At the rSCAN level, SbSO (#139) (with the lattice vectors of BiSO) shows a D(E) averaged from about 0.2 eV below to about 0.2 eV above E$_F$ of 0.096 states/eV per atom.
At the PBEsol+SOC level, Y$_3$Si$_2$C$_2$ (#139) (with the lattice vectors of U$_3$Si$_2$C$_2$) shows a D(E) averaged from about 0.2 eV below to about 0.2 eV above E$_F$ of 0.513 states/eV per atom.
At the LDA level, TiNi$_4$In$_3$ (#139) (with the lattice vectors of TiRh$_4$In$_3$) shows a D(E) averaged from about 0.2 eV below to about 0.2 eV above E$_F$ of 0.615 states/eV per atom.
According to BEEF-vdW, SrCaIrPtSn4 (Amm2) (+1% biaxial strain in the (001) plane) has a D(E) averaged from about 0.2 eV below to about 0.2 eV above E$_F$ of 0.408 states/eV per atom.